crystal, space group, system, method, remark, result
Nb5Mo4Ru, P4/mmm, "(101) surface, 12.5 Å film", DFT-PBEsol, -, γ_surf 3.25 J/m^2
Pd2Au2AgCu2, C2/m, "neutral Au vacancy, 28-atom cell, from the pure elements", MS0, doubtful: it includes the strain energy of another functional's geometry, E_f 1.55 eV
In2GaP2Sb, Imm2, "Pb substituting for Ga, 1 in 5", DFT-HSE06, -, computed largest gap near EF 0.603 eV; computed ε(lowest unoccupied) − ε(highest occupied) 0.000 eV
chalcopyrite CuBSe2, I-42d, "Pt substituting for Cu, 1 in 10", DFT-PBEsol, doubtful: it includes the strain energy of another functional's geometry, substitution energy 1.48 eV
Al2AuCa2Ge2Pd, Pm, -, DFT-r2SCAN, -, average volume per atom 21.2 A^3/atom
Au4Ba8Rh, R-3m, "neutral antisite Rh on the Au sublattice (site 1 of 2), cell size N_atoms = 26", SOGGA, -, DOS within ~0.4 eV of EF 0.752 states/eV per atom
Y10In3Te3, P-62m, "neutral Te-on-Y antisite (next to 3 In, 2 Te and 10 Y), 32-atom cell, from the pure elements", DFT-PBEsol, -, E_f 0.75 eV
NbMoAl6, C2/m, "(010) surface, 5.8 Å film", DFT-PBEsol, -, γ_surf 2.03 J/m^2
Cd2HgTe4Zn, P-42m, "Zn-site In, substituted fraction x = 1/4", DFT-r2SCAN, -, substitution energy 0.95 eV
Cu3Al4, R3m, -, EAM (force field), without LO-TO splitting, maximum zone-center phonon frequency (no LO-TO splitting) 322 cm⁻¹
CdHgO2, R-3m, -, SOGGA, -, E_f -0.70 eV per atom
(001) PPdSc surface, Pnma, 11.2 Å thick layer, TASK, -, work function φ 2.29 eV
L12 Fe3Ga, Pm-3m, "Ga-site Mo, substituted fraction x = 1/8", DFT-r2SCAN, doubtful, "unit cell dimension a 3.647 Å; doped-site bond distance d_avg, averaged over the 12 nearest neighbours 2.614 Å; relative change in mean atomic volume 0.475 %"
La4Mn2NiPt5Si8, Fmm2, -, N12, doubtful: it includes the strain energy of another functional's geometry, E_f -1.03 eV per atom
Co4Ni2Ru, I4mm, -, PET-OMat-S (machine-learned potential), -, average volume per atom 11.3 A^3/atom
(11-20) S2SeY4 surface, R-3m, 3.8 Å thick layer, DFT-HSE06, doubtful: it includes the strain energy of another functional's geometry, γ_surf 1.06 J/m^2
(110) tetragonal sodium borohydride surface, P42/nmc, 9.0 Å thick layer, GW (G0W0 from r2SCAN), doubtful, computed minimum direct energy gap 9.681 eV
Au2Nb3, -, "(110)-oriented film, thickness ~10 Å, Ta replacing the outermost Nb atoms", DFT-PBEsol, -, mean nearest-neighbor separation 2.749 Å; vertical distance between the top and bottom atoms 7.320 Å; minimum distance d_min from a substitution site to any atom in the rest of the slab 2.681 Å
Al3NP2, P63mc, "neutral antisite Al on the P sublattice (site 2 of 2), supercell size: 48 atoms, reference: pure elements", DFT-PBEsol, doubtful, E_f 3.46 eV
BaCaTe3Zn, Cmcm, "neutral antisite Ba on the Ca sublattice, supercell size: 36 atoms, reference: pure elements", DFT-PBEsol, -, E_f 0.19 eV
antiperovskite Sr3SnO, Pm-3m, "As substituting for Sn, 25% As", DFT-HSE06, -, computed largest gap near EF 0.373 eV; computed ε(lowest unoccupied) − ε(highest occupied) 0.000 eV
(001) Au3Ge2Sn2 surface, C2/m, 12.5 Å thick layer, MGGAC, -, work function φ 4.67 eV
PdPt2Sr4, R-3m, -, DFT (LDA), -, DOS within ~0.4 eV of EF 0.328 states/eV per atom
AsPdSr, P63/mmc, -, HISS, -, DOS within ~0.2 eV of EF 0.261 states/eV per atom